Simulation summary

Pt$_3$Ge$_2$ (Cmcm, No. 63) was studied in r2SCAN meta-GGA, where its E$_f$ equals -0.43 eV per atom. Within r2SCAN meta-GGA, PbCu2O2 (C2/c) is found to have an E$_f$ of -0.79 eV per atom. AgCdInS$_3$ (Cc, No. 9) was studied in r2SCAN meta-GGA, where its E$_f$ equals -0.65 eV per atom. Within r2SCAN+rVV10, CaMgBi (I4/mmm, No. 139) is found to have an E$_f$ of -0.73 eV per atom. Within r2SCAN+U, FeAlTiO$_5$ (Cmc2$_1$, No. 36) is found to have an E$_f$ of -2.79 eV per atom. Ba2Mg2Al15 (R-3m) was studied in r2SCAN+rVV10, where its E$_f$ equals -0.13 eV per atom. Li2Pd3Sn2 (R3m) was studied in r2SCAN+rVV10, where its E$_f$ equals -0.60 eV per atom. Ag4CuBr5 (R3m) was studied in r2SCAN+rVV10, where its E$_f$ equals -0.34 eV per atom.